crystal & system & functional & remark & result \\
\hline
polar orthorhombic (Pca21) ZrO2 with Co on 6.25% of the cation sites and compensating vacancies on 3.12% of the O sites & stress-free, one quasi-random Zr30Co2O62 cell & DFT-HSE06 & not checked against measurements & one third of the trace of the optical dielectric tensor 4.60 \\
H$_2$S on the AlN(0001) surface with 3/4 ML NH$_2$ and 1/4 ML NH$_3$ on the top Al atoms & molecular adsorbate, areal density 1.00 nm⁻² & r²SCAN+rVV10 & the slab has an unscreened polarization field & q$_{ads}$ (Bader, net) -0.04 e; vacuum energy level shift on adsorption 0.28 eV \\
an O vacancy in amorphous InGaZnO4 (cooled at 270 K/ps) & mean over O sites bonded to 3 In & DFT-r2SCAN & a learned potential made the glass; not checked against measurements & energy referenced to the average over O sites, charge +2 -0.06 eV \\
the transition state of the gas-phase ligand exchange TiBr4 + SiH2Cl2 → TiBr3Cl + SiH2BrCl & singlet path & ωB97X-D3(BJ) & - & r_Si–Br (forming bond) 2.53 angstrom; forming-bond Si-Br Mayer BO 0.61 \\